DFT results

GFN1-xTB (tight binding) predicts that ordered AlP$_{0.25}$As$_{0.75}$ in Pmm2 has a Hill shear modulus of 30.49 GPa, a Young's modulus (Voigt–Reuss–Hill average) of 79.58 GPa, a Poisson's ratio ν$_{H}$ in the Hill approximation of 0.305, an empirical Vickers hardness estimate of 4.603 GPa, a longitudinal wave velocity of the polycrystalline aggregate of 5.571 km s⁻¹ and a polycrystalline transverse sound velocity of 2.950 km s⁻¹.
PET-OMat-S (machine-learned potential) gives Al$_{5}$Ga$_{2}$N$_{7}$ in R3m a Hill shear modulus of 118.4 GPa, a Young's modulus (Voigt–Reuss–Hill average) of 292.6 GPa, an elastic tensor component C$_{11}$ of 374.5 GPa, an elastic tensor component C$_{12}$ of 104.8 GPa, an elastic tensor component C$_{13}$ of 72.77 GPa and an elastic tensor component C$_{33}$ of 408.1 GPa.
SevenNet-0+D3(BJ) (machine-learned potential) gives Ga4Te2SeS in P3m1 a Hill shear modulus of 11.27 GPa, a Young's modulus (Voigt–Reuss–Hill average) of 29.47 GPa, an elastic tensor component C$_{11}$ of 55.16 GPa, an elastic tensor component C$_{12}$ of 25.57 GPa, an elastic tensor component C$_{13}$ of 12.69 GPa and an elastic tensor component C$_{33}$ of 31.66 GPa.
PET-MAD-S 1.6 (machine-learned potential) predicts that In$_{6}$Se$_{7}$ in P2$_{1}$/m has a Hill shear modulus of 19.11 GPa, a Young's modulus (Voigt–Reuss–Hill average) of 49.31 GPa, a Poisson's ratio ν$_{H}$ in the Hill approximation of 0.291, a longitudinal wave velocity of the polycrystalline aggregate of 3.274 km s⁻¹, a polycrystalline transverse sound velocity of 1.779 km s⁻¹ and a θ$_{D}$ from elastic constants of 198.8 K.
rigid-ion Morse (force field) predicts that SrCaSn2O6 in Imm2 has a Hill shear modulus of 85.01 GPa, a Young's modulus (Voigt–Reuss–Hill average) of 216.3 GPa, a Poisson's ratio ν$_{H}$ in the Hill approximation of 0.272, a longitudinal wave velocity of the polycrystalline aggregate of 6.774 km s⁻¹, a polycrystalline transverse sound velocity of 3.789 km s⁻¹ and a θ$_{D}$ from elastic constants of 535.0 K.
PET-OMat-S (machine-learned potential) gives Co$_{2}$Ag$_{3}$Ru in P2/m a Hill shear modulus of 33.58 GPa, a Young's modulus (Voigt–Reuss–Hill average) of 91.99 GPa, a Poisson's ratio ν$_{H}$ in the Hill approximation of 0.370, a longitudinal wave velocity of the polycrystalline aggregate of 4.039 km s⁻¹, a polycrystalline transverse sound velocity of 1.837 km s⁻¹ and a θ$_{D}$ from elastic constants of 249.5 K.
PET-OMat-S (machine-learned potential) predicts that Mn$_{3}$Co$_{3}$Pt$_{2}$ in P$\bar{4}$m2 has a Hill shear modulus of 81.86 GPa, a Young's modulus (Voigt–Reuss–Hill average) of 207.6 GPa, an elastic tensor component C$_{11}$ of 212.8 GPa, an elastic tensor component C$_{12}$ of 129.4 GPa, an elastic tensor component C$_{13}$ of 112.4 GPa and an elastic tensor component C$_{33}$ of 209.7 GPa.
vdW-DF-cx gives B3 magnesium selenide a Hill shear modulus of 15.36 GPa, a Young's modulus (Voigt–Reuss–Hill average) of 41.38 GPa, a relative energy vs. the wurtzite polymorph of 5.49 meV per atom, a Poisson's ratio ν$_{H}$ in the Hill approximation of 0.347 and a longitudinal wave velocity of the polycrystalline aggregate of 4.552 km s⁻¹.